{"compound": "In₂O₃ with an amorphous structure", "system": "O atom (bonded to 4 In; 3.11 Å from the defect) at interstitial H (charge -1; as H on metal; nearest metals In at 1.9 Å, In at 2.0 Å, In at 2.8 Å, In at 3.0 Å and In at 3.3 Å)", "method": "DFT-r2SCAN", "remark": "not checked against measurements; a learned potential made the glass; usually not the lowest form at this charge; without the cell's charged background, about 0.2 eV higher per unit of positive charge; with the core hole its sign may differ", "initial-state O 1s binding-energy shift (relative to its element's mean in the defect-free film) [eV]": 0.60, "initial-state O 1s binding-energy shift (relative to the same atom without the defect) [eV]": 0.10}
{"compound": "Si-N cleavage reaction in silicon nitride wet etching by aqueous H₂F₃⁻ (model cluster Si(NH₂)₂(OH)-NH₂)", "system": "3 extra explicit H2O, [etchant] = 1 M, associative pathway", "method": "LC-ωPBE-D3(BJ)/SMD//B3LYP-D4", "remark": "this method missed its lab check; the change with temperature is unreliable; ωB97M-V's Si-N barriers are far below those from measured etch rates", "log10 of the Eyring rate per bond in s⁻¹ (80 °C, 1 mol/L of etchant)": 7.8}
{"compound": "wurtzite ZnO", "space_group": "P63mc", "system": "interstitial Fe, charge +3, 5 unpaired electrons, no free-carrier scattering, 1e20 defects/cm³, averaged over directions", "method": "PBEsol (partly with r²SCAN force constants) + T-matrix and Boltzmann transport", "remark": "the same calculation in r2SCAN missed its lab check on dopants that give free carriers; the defect's scattering is probably a little low; leaves out scattering by the defect's spin or reorientation", "reduction of the lattice thermal conductivity at 300 K [%]": 54, "added thermal resistivity at 300 K [m K/kW]": 25}
{"compound": "zinc blende GaN with Fe on 4.17% of the cation sites", "system": "stress-free, one quasi-random Ga46Fe2N48 cell", "method": "r²SCAN+rVV10", "remark": "not checked against measurements", "lattice constant a [Å]": 4.491}
{"compound": "gaseous RhH(PF3)3", "system": "name: hydridotris(trifluorophosphine)rhodium", "method": "G0W0@ωB97X-D3(BJ)//ωB97X-D3(BJ)", "remark": "not checked against measurements", "binding energy of occupied level 7 (counted from the highest, with levels of like energy grouped) [eV]": 14.2, "binding energy of occupied level 8 (counted from the highest, with levels of like energy grouped) [eV]": 14.9, "binding energy of occupied level 9 (counted from the highest, with levels of like energy grouped) [eV]": 16.2, "binding energy of occupied level 10 (counted from the highest, with levels of like energy grouped) [eV]": 16.6, "binding energy of occupied level 11 (counted from the highest, with levels of like energy grouped) [eV]": 17.7, "binding energy of occupied level 12 (counted from the highest, with levels of like energy grouped) [eV]": 18.8}
{"compound": "Si(111)-2×2 with adatoms plus rest atoms, clean", "system": "surface Si atom (bonded to 4 Si, and to N of the adsorbate; 0.1 Å above the adsorbate-free surface's top heavy atom) beside intact adsorbed SiMe3(NMe2), adsorption density 0.65 nm⁻²", "method": "PBEsol ΔSCF on r²SCAN+rVV10 geometries", "remark": "its lab check passed, but had no case like this; the real surface's full reconstruction is left out", "core-level Si 2p3/2 binding energy (from the vacuum level of the adsorbate-free surface, calibrated to one measured line) [eV]": 105.16, "core-level Si 2p3/2 binding-energy shift (relative to the substrate's own line) [eV]": 0.93}
{"compound": "vacuum-separated Hf₀.₅Zr₀.₅O₂ (101) slab containing 12 cation planes and constructed from the non-centrosymmetric orthorhombic structure (space group Pca2_1)", "system": "P ∥ c, alt. Hf/Zr planes, 1×2 cell, 1 O²⁻ per 74 Å² relocated from (−) face to (+) face", "method": "r²SCAN+rVV10", "remark": "not checked against measurements; the k-mesh can miss a band edge", "electron affinity (from the bulk band edge, polarization's positive face) [eV]": 2.41}
{"compound": "single Ti adatom supported on a WSe₂ monolayer sheet", "method": "DFT-PBEsol", "remark": "the same calculation in r2SCAN+rVV10 missed its lab check on metal adatoms; a closer site of lower spin may have been missed", "adsorption energy from the free atom (negative if bound) [eV]": -2.099}
{"compound": "MeOH adsorbed on hydroxylated tetragonal SrTiO3(001), SrO-ended, with 3.3 OH that bridge two Sr and 3.3 lattice OH per nm²", "system": "molecular adsorbate, areal density 0.83 nm⁻²", "method": "ωB97M-V//r²SCAN+rVV10", "remark": "not checked against measurements; the real surface's reconstruction is left out; the surface is metastable, as it has a lower form", "adsorption energy (negative if bound) [eV]": -1.07}
{"compound": "amorphous ZrSiO4", "system": "one H2O molecule, at one cell's lowest site, centred 2.28 Å from the nearest atom of the undisturbed glass, closest contact H to O 1.59 Å, at rest", "method": "r²SCAN+rVV10", "remark": "a learned potential made the glass; bonds of the glass change; for the intact gas, which may also react with the glass", "Bader charge of the molecule [e]": 0.00, "longest bond length in the molecule [Å]": 1.003, "largest displacement of an atom of the glass [Å]": 0.67, "strain energy of the glass [eV]": 0.72}
{"compound": "rhombohedral perovskite LAO", "system": "Al monovacancy, net spin moment: 1 μB for charge 0, 0 μB for charge -1", "method": "DD-r²SCAN + one-dimensional multiphonon theory with HSE06 coupling", "remark": "the same atoms are lower as another defect; one charge is never the lowest (negative U); the carrier changes its orbital on the way; from an extrapolated curve; near or past the s-wave limit, so it only shows fast capture; such values missed their lab check badly, and real capture can be far faster", "direct multiphonon capture cross-section at 300 K (hole capture at charge -1) [cm²]": 6.8e-14}
{"compound": "N₂O* → N₂* + O* on Ir(111) precovered with 9.7 O/nm²", "system": "surface cell area 1.03 nm²", "method": "harmonic transition-state theory on RPBE//rev-vdW-DF2", "remark": "the layer rearranges into a higher form than its reference, and a lower one may exist; the search may have missed a lower arrangement of the layer", "log10 of the backward rate constant in s⁻¹ (300 °C, per site at unit coverages)": -7.9, "log10 of the reaction probability per collision from the gas (300 °C, if the layer doesn't block it)": -16.5}
{"compound": "clean 4H-SiC(112̄0) surface", "system": "surface C atom (bonded to 3 Si, and to Zn of the adsorbate; level with the adsorbate-free surface's top heavy atom; one of 2 alike) beside reacted ZnEt2 (split into C2H5Zn (on C and Si) and C2H5 (on Si)), adsorption density 0.93 nm⁻²", "method": "r²SCAN+rVV10", "remark": "other products may be lower", "shortest bond length C-Si [Å]": 1.80, "longest bond length C-Si [Å]": 1.89, "bond length C-Zn (to the adsorbate) [Å]": 2.06}
{"compound": "gas-phase dissociation MnCp(CO)(OH2)⁻ (in loosely held pieces) → Mn(CO)(OH2) + Cp⁻", "method": "ωB97M-V//ωB97X-D3(BJ)", "remark": "not checked against measurements; spin-contaminated", "dissociation energy at 0 K [eV]": 2.26}
{"compound": "the aqueous cleavage of the Si-Ge bond of Si(OH)F2-GeH3 (a cluster model of SiGe) by OH⁻", "system": "3 further explicit waters, etchant at 1 mol/L, associative path", "method": "ωB97M-V/SMD//B3LYP-D4", "remark": "this method missed its lab check", "electronic energy of the product complex relative to the separated reactants [kJ/mol]": -223.0}
{"compound": "alpha-quartz silicon dioxide", "system": "B interstitial, spin state with total moment 1 μB for defect charge 0 and 0 μB for defect charge -1, metastable form of the defect at charge 0", "method": "DD-r²SCAN", "remark": "one charge is never the lowest (negative U); other motions may carry the capture; one vibration describes it poorly; such barriers missed their lab check, and real ones can be far lower", "Marcus capture barrier (electron capture at charge 0) [eV]": 0.78}
{"compound": "corundum (aluminum oxide)", "system": "Zr incorporated on the Al sublattice next to Zn incorporated on the Al sublattice, charge +1, spin 1/2, about C1 symmetry, nucleus: Zr with 6 O at 1.96 to 2.19 Å, part of the defect, 4.28 Å from the atom with the most spin", "method": "DD-PBE0 on HSE06 geometries", "remark": "the isotropic part lacks core polarization", "axial ⁹¹Zr hyperfine coupling b (A∥ = a + 2b) [MHz]": -0.22}
{"compound": "the gas-phase abstraction SiCl(CH3)3 + Cl → SiCl(CH2)(CH3)2 + HCl", "method": "transition-state theory with Eckart tunneling on r²SCAN-D4//ωB97X-D3(BJ)", "log10 of the rate constant in cm³ molecule⁻¹ s⁻¹ (100 °C, high-pressure limit)": -9.4, "log10 of the rate constant in cm³ molecule⁻¹ s⁻¹ (200 °C, high-pressure limit)": -9.3, "log10 of the rate constant in cm³ molecule⁻¹ s⁻¹ (300 °C, high-pressure limit)": -9.3, "log10 of the rate constant in cm³ molecule⁻¹ s⁻¹ (400 °C, high-pressure limit)": -9.3}
{"compound": "monolayer α-In₂Se₃-type Ga₂SSe₂ whose planes run S, Ga, Se, Ga, Se from the bottom", "system": "reversed polarity (4-fold metal at top), cell clamped to the polar one (4-fold metal at bottom)", "method": "DFT-r2SCAN", "remark": "not checked against measurements", "energy relative to the polar form [meV per 5-atom cell]": 30.20, "electrostatic potential step (vacuum above minus below) [V]": 1.574}
{"compound": "monoclinic zirconium dioxide", "system": "Pd incorporated on the Zr sublattice, spin state with total moment 2 μB for defect charge +2 and 1 μB for defect charge +1, metastable form of the defect at charge +2", "method": "DFT-HSE06", "remark": "the same atoms are lower as another defect; the host also self-traps holes; such energies were too low in their lab check", "vertical photoionization energy (hole release from charge +2) [eV]": 1.47}
{"compound": "hydroxyl-terminated monoclinic HfO₂ (1̄11) (terminal OH: 2.3 nm⁻², bridging OH: 2.3 nm⁻², H₂O: 2.3 nm⁻²)", "system": "C atom (in C9H21O3Ti; bonded to 3 H and C; one of 6 alike) of the adsorbed product of the step O-H* + Ti(OiPr)4 → O-Ti(OiPr)3* + iPrOH, adsorption density 0.76 nm⁻²", "method": "HSE06 ΔSCF on r²SCAN+rVV10 geometries", "remark": "not checked against measurements; the product may have lower forms", "core-level C 1s binding-energy shift (relative to C bonded to 3 H and C in gaseous Ti(OiPr)4) [eV]": -0.55}
{"compound": "NH₂/NH-terminated β-Si₃N₄(101̄0) (4.5 NH₂/nm², 4.5 NH/nm²)", "system": "etch step (*N)3Si(OH) + H2O(g) → (*N)2Si(OH)2 + *NH (H2O breaking the Si-N back bond, with a neighbouring group of the surface as the proton's relay), 1.32 nm² surface cell", "method": "RPBE//r²SCAN+rVV10", "remark": "not checked against measurements", "adsorption energy before reaction (negative if bound) [eV]": -0.21, "reaction energy (from the separated reactants to the product) [eV]": 0.24, "reaction energy (from the separated reactants to the product, at the best site found) [eV]": 0.08}
{"compound": "[M − Me-amd]⁺ EI channel of gas-phase Pt(OH)(Me-amd), e⁻ + Pt(OH)(Me-amd) → Pt(OH)⁺ + Me-amd + 2 e⁻", "system": "Me-amd: N,N'-dimethylacetamidinato", "method": "r²SCAN-D4//ωB97X-D3(BJ)", "remark": "not checked against measurements", "thermochemical threshold energy at 0 K [eV]": 13.14}
{"compound": "zinc blende GaN with Zn on 16.7% of the cation sites and Sn on 16.7% of the cation sites", "system": "stress-free, one quasi-random Ga32Zn8Sn8N48 cell", "method": "HSE06 on r²SCAN+rVV10 geometries", "remark": "not checked against measurements", "energy relative to the wurtzite phase [meV per formula unit]": -2.9}
{"compound": "aqueous acid hydrolysis of the Si-H bond of Si(SiH₃)₂(OH)-H, a cluster model of silicon, with H₃O⁺", "system": "3 additional explicit water molecules, 1 M etchant, direct pathway without adduct formation", "method": "r²SCAN-D4/SMD//B3LYP-D4", "remark": "this method missed its lab check; the change with temperature is unreliable; probably too high, as the hydronium must stay beside the bond", "log10 of the Eyring rate per bond in s⁻¹ (80 °C, 1 mol/L of etchant)": -3.2, "log10 of the Eyring rate per bond in s⁻¹ (160 °C, 1 mol/L of etchant)": -1.9}
{"compound": "Si₂Cl₆* → 2SiCl₃* step on Si-terminated NiSi₂(111) + 7.8 Cl/nm²", "system": "surface cell area 1.15 nm²", "method": "rev-vdW-DF2", "remark": "this method missed its lab check on clean surfaces' barriers; only an estimate, as no saddle converged", "activation barrier from the adsorbed reactant [eV]": 3.00, "energy of the transition state relative to the gas-phase reactant [eV]": 2.65}
{"compound": "the reaction SiH3N(CH3)2* → SiH2N(CH3)2* + H* on Si-terminated PtSi(011) (axes b < a < c) precovered with 3.8 PF3 per nm²", "system": "1.58 nm² cell", "method": "rev-vdW-DF2", "remark": "this method missed its lab check on clean surfaces' barriers; counts from the reactant's rearranged layer", "energy of the transition state less that on the clean surface, both relative to the gas [eV]": 0.50}
{"compound": "wurtzite aluminum nitride", "space_group": "P6₃mc", "system": "Al monovacancy next to S incorporated on the N sublattice, charge -1, spin 1/2, about C1 symmetry, nucleus: N with 4 Al at 1.88 to 1.90 Å, 2.89 Å from the atom with the most spin, the higher in isotropic coupling's size of 2 such", "method": "DFT-HSE06", "isotropic ¹⁴N hyperfine coupling a [MHz]": 4.21, "axial ¹⁴N hyperfine coupling b (A∥ = a + 2b) [MHz]": 2.27, "quadrupole coupling eQVzz/h of ¹⁴N [MHz]": 0.11, "field-gradient asymmetry η": 0.39, "net spin on the atom (in its Voronoi cell) [electrons]": 0.038, "net s spin on the atom (in its PAW sphere) [electrons]": 0.002}
{"compound": "ReCoB", "space_group": "Pnma", "method": "DFT-r2SCAN", "remark": "not checked against measurements; the lattice has imaginary phonons at 295 K in one or more functionals", "product ρλ of resistivity and mean free path (constant mean free path, along a) [×10⁻¹⁶ Ω m²]": 23.5, "product ρλ of resistivity and mean free path (constant mean free path, along b) [×10⁻¹⁶ Ω m²]": 8.40, "product ρλ of resistivity and mean free path (constant mean free path, along c) [×10⁻¹⁶ Ω m²]": 16.6, "product ρλ of resistivity and mean free path (constant mean free path, averaged over directions) [×10⁻¹⁶ Ω m²]": 13.5}
{"compound": "CH3CH2I adsorbed on Ru(0001) precovered with 2.5 acac per nm²", "system": "1.59 nm² cell, acac: acetylacetonate", "method": "RPBE//rev-vdW-DF2", "remark": "the same calculation in rev-vdW-DF2 missed its lab check on clean surfaces; the clean surface's cell may differ in width", "change in adsorption energy from the clean surface (positive if weaker) [eV]": 1.18}
{"compound": "gaseous SiCl3(OAc)", "system": "name: (acetato)trichlorosilane", "method": "CCSD(T)//ωB97X-D3(BJ)", "remark": "not checked against measurements", "vertical ionization energy [eV]": 11.06, "adiabatic ionization energy [eV]": 10.40, "adiabatic electron affinity [eV]": 0.53, "anion vertical detachment energy [eV]": 2.73}
{"compound": "a bilayer of ZrSSe (Se-Zr-S from the bottom) on SnSe2 in AbC BcA stacking", "system": "sites lettered from the bottom, anions in capitals, strained to a common lattice", "method": "r²SCAN+rVV10", "remark": "not checked against measurements", "valence band maximum relative to the vacuum above (at 0.24 of the way from Γ to M) [eV]": -6.103, "share of the valence band maximum on layer 1 from the bottom [%]": 99, "share of the valence band maximum on layer 2 from the bottom [%]": 1, "conduction band minimum relative to the vacuum above (at M) [eV]": -5.172, "share of the conduction band minimum on layer 1 from the bottom [%]": 43, "share of the conduction band minimum on layer 2 from the bottom [%]": 57}